Computed values

Within hybrid DFT (HSE06), KPuO(AsO4) in No. 15 is found to have a computed band gap of 2.75 eV.
Y3TaO7 in C2221 was studied in GW (G0W0 from r²SCAN), where its computed band gap equals 5.83 eV.